We ran PBEsol on antifluorite Li2S (remark: doubtful: it includes the strain energy of another functional's geometry) and found that its formation enthalpy is -1.4 eV/atom. When it is measured, the formation enthalpy is -441.4 kJ/mol (298.15 K).
When Cd5 Pt5 Sr2 (#38) is calculated with PET-OMAD-S (machine-learned potential), the formation enthalpy is -0.5 eV/atom.
When L12 TaIr3 is calculated with optB88-vdW (remark: doubtful: it includes the strain energy of another functional's geometry), the formation enthalpy is -0.7 eV/atom.
We ran PBE on Fe3Ni4 (C2/m) and found that its formation enthalpy is 0.0 eV/atom.